Within r2SCAN+rVV10, a ferroelectric o-phase (Pca21) ZrO2 (001) layer between two grounded Mo (110) contacts (8 cation planes thick, bcc Mo strained to fit the film, abrupt single-domain model, polarization counted from cubic fluorite, with 1/2 O added for each outermost cation at its top interface, polarized away from the top interface) (remark: not checked against measurements; includes any change in the interface's reconstruction) is found to have an energy change from the stoichiometric interface (relative to O2 at 0 K, uncorrected) of -4.24 eV per O added. Within PBEsol with a finer k-mesh on r2SCAN+rVV10 geometries, the TiN/o-HfO2/TiN stack in short circuit ((001)-oriented Pca2_1 film, Ti-terminated (111) electrodes) (8 cation planes thick, rock-salt TiN strained to fit the film, abrupt single-domain model, polarization counted from cubic fluorite, with 1 O added for each outermost cation at its top interface, polarized away from the top interface) (remark: not checked against measurements; includes any change in the interface's reconstruction) is found to have an energy change from the stoichiometric interface (relative to O2 at 0 K, uncorrected) of -4.80 eV per O added. a ferroelectric o-phase (Pca21) HfO2 (001) layer between two grounded W (110) contacts (8 cation planes thick, bcc W strained to fit the film, abrupt single-domain model, polarization counted from cubic fluorite, with 1/2 O added for each outermost cation at its top interface, polarized toward the top interface) was studied in PBEsol on r2SCAN+rVV10 geometries (remark: not checked against measurements; includes any change in the interface's reconstruction), where its energy change from the stoichiometric interface (relative to O2 at 0 K, uncorrected) equals -4.01 eV per O added. Within LDA on r2SCAN+rVV10 geometries, a ferroelectric o-phase (Pca21) ZrO2 (111) layer between two grounded Ru (0001) contacts (6 cation planes thick, hcp Ru strained to fit the film, abrupt single-domain model, polarization counted from cubic fluorite, with 1/2 O added for each outermost cation at its top interface, polarized toward the top interface) (remark: not checked against measurements; includes any change in the interface's reconstruction) is found to have an energy change from the stoichiometric interface (relative to O2 at 0 K, uncorrected) of -3.48 eV per O added. Within PBEsol on r2SCAN+rVV10 geometries, a shorted capacitor of polar (Pca21) Hf0.5Zr0.5O2 (001) between Ta-ended TaN(111) electrodes (8 cation planes thick, ordered alloy, rock-salt TaN strained to fit the film, abrupt single-domain model, polarization counted from cubic fluorite, with 1 O added for each outermost cation at its top interface, polarized toward the top interface) (remark: not checked against measurements; an electrode reconstructed; an electrode reconstructed in the reference capacitor; includes any change in the interface's reconstruction) is found to have an energy change from the stoichiometric interface (relative to O2 at 0 K, uncorrected) of -4.47 eV per O added. Within PBEsol with a finer k-mesh on r2SCAN+rVV10 geometries, a polar orthorhombic Hf0.5Zr0.5O2(001) thin film (space group Pca2_1) with silicon-terminated CoSi2(001) top and bottom electrodes shorted together (8 cation planes thick, ordered alloy, fluorite-type CoSi2 strained to fit the film, abrupt single-domain model, polarization counted from cubic fluorite, with 1/2 O added for each outermost cation at its top interface, polarized toward the top interface) (remark: not checked against measurements; the electrode is strained by up to 5.1%; includes any change in the interface's reconstruction) is found to have an energy change from the stoichiometric interface (relative to O2 at 0 K, uncorrected) of -3.74 eV per O added. Within LDA on r2SCAN+rVV10 geometries, a shorted capacitor of polar (Pca21) ZrO2 (001) between W(110) electrodes (8 cation planes thick, bcc W strained to fit the film, abrupt single-domain model, polarization counted from cubic fluorite, with 1 O added for each outermost cation at its top interface, polarized away from the top interface) (remark: not checked against measurements; includes any change in the interface's reconstruction) is found to have an energy change from the stoichiometric interface (relative to O2 at 0 K, uncorrected) of -4.29 eV per O added.